First-principles data

amorphous HfO₂ surface bearing 6.7 OH groups per nm², reaction O-H* + Hf(MeCp)2Me2 → O-Hf(MeCp)Me2* + MeCpH (Hf(MeCp)2Me2 = dimethylbis(methylcyclopentadienyl)hafnium) at a full inhibitor layer of acetylacetone (enol) (bound by Hacac + OH* → C5H7O2* + H2O; 3.3 per nm²), 1.19 nm² cell / ωB97M-V//r2SCAN+rVV10 (remark: not checked against measurements; from a constrained structure, not a true saddle; one patch of a glass that a learned potential made) / apparent barrier (transition state vs. separated reactants) 4.09 eV / activation barrier from the adsorbed state 4.92 eV / change in transition-state energy due to the inhibitor (inhibited − uninhibited, most favorable site on each) 4.00 eV
clean TiN(100) surface, trimethylindium adsorbed on a full inhibitor layer of aniline (bound by aniline → C6H6N* + ½ H2; 4.5 per nm²), 1.78 nm² cell / optB88-vdW//r2SCAN+rVV10 (remark: not checked against measurements) / molecular adsorption energy, E(surface + molecule) − E(surface) − E(molecule) -0.61 eV